hydroxylated monoclinic HfO2(-111), with 2.3 terminal OH and 2.3 bridging OH per nm², reaction O-H* + AlBr3 → O-AlBr2* + HBr (first ligand exchange), 1.31 nm² cell by r2SCAN+rVV10 (remark: other bonds change too; the saddle covers only part of the step; the saddle may be that of another motion) => change in outward electric dipole moment per cell on forming the activated complex from the unreacted surface -0.50 e Å
low-cristobalite SiO₂(101) (single-silanol coverage: 4.9 nm⁻²), band of the Zr-O stretch of OH bonded to Zr (the lower in wavenumber of 2 such; 2 modes per cell) at the reacting site before the step Zr-O-H* + Hf(NMe2)4 → Zr-O-Hf(NMe2)3* + HNMe2 (earlier: ZrCl4 binds at O-H and loses Cl as HCl, then H2O replaces the grafted group's Cl with OH, releasing HCl (three times)), 1.6 nm² cell by rev-vdW-DF2 (remark: not checked against measurements; less sure, as it couples to atoms that were held) => infrared intensity per cell for polarization perpendicular to the surface 0.6 km/mol
ruthenium(0001) carrying a quarter monolayer of oxygen in hcp hollows, (2×2), band of the skeletal bend at N bonded to two C, Hf and Ru (one mode per cell) at the reacting site after the step Hf(NMe2)4 → Hf(NMe2)3* + NMe2*, 1.0 nm² cell by r2SCAN+rVV10 (remark: such values missed their lab check in r2SCAN+rVV10; the product may have lower forms) => harmonic vibrational wavenumber ν̃ 441 cm-1, harmonic wavenumber after deuteration (H → D) 377 cm-1